Calculated properties

## Al(C2H5) adsorbed on Al-terminated θ-CuAl2(001)
r²SCAN+rVV10//rev-vdW-DF2 results
remark: the same calculation in rev-vdW-DF2 missed its lab check
reaction energy of formation from solid aluminum, gaseous CH4 and gaseous H2: 1.25 eV

## CHCHCHC on Al-terminated RuAl(100)
optB88-vdW//rev-vdW-DF2 results
remark: the same calculation in rev-vdW-DF2 missed its lab check
energy of formation from CH4(g) and H2(g): 5.33 eV

## O adatom on the Ru(10-15) surface with an initial CO areal density of 8.9 nm⁻², 1.35 nm² cell
rev-vdW-DF2 results
remark: this method missed its lab check on clean surfaces; the layer rearranges into a higher form than its reference, and a lower one may exist; the search may have missed a lower arrangement of the layer
energy of formation from H2O(g) and H2(g): 0.13 eV
ΔΔE_ads vs. clean surface (positive = weaker binding): 0.91 eV

## SiHCl2(ads) on Si-terminated WSi2(112), tetragonal phase
RPBE//rev-vdW-DF2 results
remark: the same calculation in rev-vdW-DF2 missed its lab check; some starts fell apart, so it may be short-lived
formation energy taking HCl(g), SiH4(g) and H2(g) as reference states: -1.94 eV

## BHF adsorbed on the Ir(111) surface
optB88-vdW//rev-vdW-DF2 results
remark: the same calculation in rev-vdW-DF2 missed its lab check
formation energy taking BH3(g), HF(g) and H2(g) as reference states: -2.46 eV

## vacant O site in amorphous In–Ga–Zn oxide (In:Ga:Zn = 4:1:1), mean over sites, Fermi level at the conduction band minimum, against ½O2
DD-PBE0 results
remark: a learned potential made the glass; not checked against measurements; some of its traps are shallow in r2SCAN, and may ionise in a larger cell
formation energy of the defect in the 0 charge state: 3.48 eV

## MoHCl3 adsorbed on the Mo(110) surface
r²SCAN+rVV10//rev-vdW-DF2 results
remark: the same calculation in rev-vdW-DF2 missed its lab check; some starts fell apart, so it may be short-lived
reaction energy of formation from solid molybdenum, gaseous HCl and gaseous H2: -5.50 eV

## CH3CCHC on the Sc/Si-terminated ScSi(010) surface (c < a < b setting)
optB88-vdW//rev-vdW-DF2 results
remark: the same calculation in rev-vdW-DF2 missed its lab check
energy of formation from CH4(g) and H2(g): 3.90 eV

## CH2NH2/NiSi(111) with mixed Ni/Si termination
optB88-vdW//rev-vdW-DF2 results
remark: the same calculation in rev-vdW-DF2 missed its lab check
formation energy taking CH4(g), NH3(g) and H2(g) as reference states: -0.06 eV

## substitutional F on the O site in amorphous In-Zn-O (In:Zn = 1:3), at an O site originally bonded to Zn at 1.99 Å, Zn at 2.02 Å, In at 2.13 Å, In at 2.30 Å, Fermi level at the conduction band minimum, against ½F2 and ½O2
HSE06 results
remark: a learned potential made the glass; not checked against measurements; one site in one model
formation energy of the defect in the +1 charge state: -0.65 eV
formation energy of the defect in the -1 charge state: 0.84 eV

## chlorine substituting for oxygen in amorphous InGaZnO4 generated with a cooling rate of 270 K/ps, at an O site originally bonded to Ga at 1.84 Å, Zn at 2.05 Å, In at 2.14 Å, Zn at 2.18 Å, Fermi level at the conduction band minimum, against ½Cl2 and ½O2
DD-PBE0 results
remark: a learned potential made the glass; not checked against measurements; one site in one model
formation energy of the defect in the +1 charge state: 3.05 eV
formation energy of the defect in the -1 charge state: 3.11 eV

## fluorine-on-oxygen substitutional defect in amorphous indium-gallium-zinc oxide (In:Ga:Zn molar ratio of 1:3:6), at an O site originally bonded to Ga at 1.82 Å, Ga at 1.90 Å, Zn at 2.02 Å, Fermi level at the conduction band minimum, against ½F2 and ½O2
HSE06 (relaxed in HSE06) results
remark: a learned potential made the glass; not checked against measurements; one site in one model
formation energy of the defect in the +1 charge state: -0.75 eV

## Mo(HN(CH3)2)(N(CH3)2)3(NH2) adsorbed on Mo/N-terminated β-Mo2N(001)
optB88-vdW//rev-vdW-DF2 results
remark: the same calculation in rev-vdW-DF2 missed its lab check
ΔEf [Mo(s), CH4(g), NH3(g), H2(g) reference]: 3.25 eV

## Ta(CH3C(CH2)CH3)Br4 surface species on the Al-terminated (110) facet of Al3Ta
r²SCAN+rVV10//rev-vdW-DF2 results
remark: the same calculation in rev-vdW-DF2 missed its lab check
ΔEf [Ta(s), HBr(g), CH4(g), H2(g) reference]: -2.08 eV

## CH2CHCH(ads) on Si-terminated MoSi2(112), tetragonal phase
r²SCAN+rVV10//rev-vdW-DF2 results
remark: the same calculation in rev-vdW-DF2 missed its lab check
energy of formation from CH4(g) and H2(g): 2.55 eV

## an O vacancy near the interface of amorphous Hf0.5Zr0.5O2 on amorphous SiO2, 0.3 Å into the amorphous Hf0.5Zr0.5O2 from interface 1, at a site bonded to 1 Si + 1 Zr, Fermi level at the VBM of amorphous Hf0.5Zr0.5O2, against O2 molecules
r2SCAN results
remark: one site in one model; not checked against measurements
formation energy, charge state +1: 3.88 eV
formation energy, charge state 0: 5.64 eV

## SiHCl2 adsorbed on Si-terminated MnP-type RhSi(011) (axes b < a < c)
rev-vdW-DF2 results
remark: this method missed its lab check; some starts fell apart, so it may be short-lived
formation energy taking HCl(g), SiH4(g) and H2(g) as reference states: -3.05 eV

## Ti(CH3NCH2)(N(CH3)2)2Cp adsorbed on Al-terminated γ-TiAl(110)
r²SCAN+rVV10//rev-vdW-DF2 results
remark: the same calculation in rev-vdW-DF2 missed its lab check; the slab's lower magnetic state isn't used
ΔEf [Ti(s), CH4(g), NH3(g), H2(g) reference]: 9.94 eV

## CH2C(O)O adsorbed on the Rh(211) surface
optB88-vdW//rev-vdW-DF2 results
remark: the same calculation in rev-vdW-DF2 missed its lab check
formation energy taking CH4(g), H2O(g) and H2(g) as reference states: 1.73 eV

## an interstitial N2 molecule in amorphous In-Ga oxide (In:Ga = 1:1), at a site beside a void where it rests at charge 0 as an N2 molecule, with N bonded to no metal, and N bonded to no metal, Fermi level at the conduction band minimum, against N2 gas
HISS results
remark: a learned potential made the glass; not checked against measurements; without dispersion; one site in one model
formation energy of the defect in the 0 charge state: 1.01 eV

## HCO on Si-terminated CoSi2(111)
optB88-vdW//rev-vdW-DF2 results
remark: the same calculation in rev-vdW-DF2 missed its lab check
formation energy taking CH4(g), H2O(g) and H2(g) as reference states: 1.41 eV

## V_O near the m-HfO2(001)/a-SiO2 interface, 2.5 Å into the monoclinic HfO2 from interface 1, at a site bonded to 4 Hf, Fermi level at the VBM of monoclinic HfO2, against O2 molecules
HISS results
remark: one site in one model; not checked against measurements
formation energy, charge state +2: -1.56 eV
formation energy, charge state +1: 2.62 eV
formation energy, charge state 0: 6.70 eV
formation energy, charge state -1: 12.53 eV
formation energy, charge state -2: 18.82 eV

## single H atom adsorbed on Si-terminated C54 TiSi2(111) at a precoverage of 18.4 Si nm⁻², 1.36 nm² cell
optB88-vdW//rev-vdW-DF2 results
remark: the same calculation in rev-vdW-DF2 missed its lab check on clean surfaces; the surface itself rearranges; the layer rearranges into a lower form than its reference; an adsorbed state may be short-lived; the layer is metastable
reaction energy of formation from gaseous H2: -1.19 eV
ΔΔE_ads vs. clean surface (positive = weaker binding): -0.94 eV

## interstitial Cl in amorphous In-Zn oxide (In:Zn = 1:1), at a site where it rests at charge -1 as a chloride ion, with Cl bonded to Zn at 2.33 Å, Zn at 2.48 Å, Zn at 2.48 Å, In at 2.90 Å, Fermi level at the conduction band minimum, against ½Cl2
r2SCAN results
remark: a learned potential made the glass; not checked against measurements; one site in one model; includes a lasting rearrangement of the glass
formation energy of the defect in the -1 charge state: -0.11 eV